First-principles data

BaLaBiNiO6 [P1, #1] was studied in DFT-HSE06, where its high-frequency dielectric constant equals 4.98, its index of refraction equals 2.23, its optical anisotropy Δn equals 0.060, its sub-gap reflectivity R equals 0.145 and its electronic polarizability volume equals 18.8 Å³ per formula unit. Within r²SCAN+U, Ba3Co3(TeO6)(PO4)2 [P321, #150] is found to have a maximum phonon frequency of 1105 cm⁻¹, a highest longitudinal-optic mode frequency at the Brillouin zone centre of 1091 cm⁻¹, a phonon band center of 388 cm⁻¹, a Debye temperature θ_D from the average phonon frequency of 745 K, a largest gap in the vibrational density of states (VDOS) of 230 cm⁻¹ and an energy of zero-point lattice vibrations of 72.2 meV atom⁻¹. Within r²SCAN+SOC, p-type conduction in NASICON-type KSn2(PO4)3 (remark: The holes are so heavy that they may hop rather than move in bands, which the calculation assumes) is found to have a thermopower S with 1e+18 carriers/cm³ at 900 K of 872 μV/K, a thermopower S with 1e+19 carriers/cm³ at 900 K of 674 μV/K, a thermopower S with 1e+20 carriers/cm³ at 900 K of 476 μV/K and a thermopower S with 1e+21 carriers/cm³ at 900 K of 279 μV/K. Within DFT-r2SCAN, Zn2Ge2AsP3 [C2] (remark: signs depend on the cell's orientation) is found to have an e34 of 0.06 C/m2 and an e36 of 0.03 C/m2. KCu4S3 [P4/mmm, #123] was studied in DFT-r2SCAN, where its resistivity ρ at 300 K equals 78 uOhm cm. In experiments on KCu4S3 (P4/mmm), the resistivity is 250 μΩ cm (298 K). BaNb4O6 [P4/mmm, #123] was studied in DFT-r2SCAN, where its a-axis plasma energy equals 3.5 eV and its Drude plasma energy ħω_p in the c direction equals 2.9 eV. Within r²SCAN+rVV10, Hg3TeSe2 [Cc, #9] is found to have an atomic volume of 31 Å3/atom. thiospinel CuTi2S4 [Fd-3m] was studied in DFT-r2SCAN, where its rms vibrational amplitude of copper along a single axis at T = 298 K equals 0.095 angstrom, its rms vibrational amplitude of titanium along a single axis at T = 298 K equals 0.100 angstrom and its rms vibrational amplitude of sulfur along a single axis at T = 298 K equals 0.085 angstrom. Within DFT-r2SCAN, Nd4MgIr [F-43m, #216] is found to have a plasma frequency of 1.8 eV, a v_F,rms of 0.20 ×10⁶ m/s, a density of states at the Fermi level for both spins of 0.86 per eV per atom, an electron–phonon coupling constant λ of 0.53, a transport electron-phonon coupling constant of 0.55 and a phonon energy at which the cumulative transport electron-phonon coupling reaches half its total of 8.1 meV. Mg5Pd10Si16 [F-43m] was studied in DFT-r2SCAN (remark: without LO-TO splitting), where its maximum zone-center phonon frequency (no LO-TO splitting) equals 489 cm⁻¹. Within DFT-r2SCAN, AlN (aluminium nitride) [P4_2/mnm, #136] (600 K) is found to have a lattice contribution to the thermal conductivity parallel to a of 81 W/mK, a κ_L along b of 81 W/mK and a phonon thermal conductivity parallel to c of 120 W/mK. NdB3O6 (neodymium metaborate) [C2/c, #15] was studied in DFT-r2SCAN, where its strongest infrared line wavenumber equals 1419 cm⁻¹, its intensity of the strongest IR band equals 2448 km/mol, its total infrared intensity equals 10057 km/mol and its max. polar LO freq. equals 1570 cm⁻¹. Within r²SCAN+SOC, p-type conduction in rock-salt magnesium selenide is found to have a thermopower S with 1e+18 carriers/cm³ at 900 K of 738 μV/K, a thermopower S with 1e+19 carriers/cm³ at 900 K of 540 μV/K, a thermopower S with 1e+20 carriers/cm³ at 900 K of 345 μV/K and a thermopower S with 1e+21 carriers/cm³ at 900 K of 172 μV/K. Within DFT-r2SCAN, the 2p core orbital of zinc in β-brass (CuZn) [Pm-3m, #221] (reference: zinc, in space group 194) is found to have an electron binding energy with the Fermi level taken as zero of 1021.64 eV, a core-level shift of -0.16 eV, a core-level shift in the initial-state approximation of -0.22 eV and a final-state part of the XPS binding energy shift of 0.06 eV. Ti2NbC [C2/m, #12] was studied in DFT-r2SCAN, where its plasma frequency equals 4.2 eV, its v_F,rms equals 0.35 ×10⁶ m/s, its density of states at the Fermi level for both spins equals 0.79 per eV per atom, its electron–phonon coupling constant λ equals 0.66, its transport electron-phonon coupling constant equals 0.76 and its phonon energy at which the cumulative transport electron-phonon coupling reaches half its total equals 15 meV. Within DFT-r2SCAN, BaAuAl2 [Cmcm, #63] is found to have a resistivity at 300 K with current parallel to a of 20 uOhm cm, a resistivity ρ_b at T = 300 K of 54 uOhm cm and a c-axis resistivity at 300 K of 22 uOhm cm.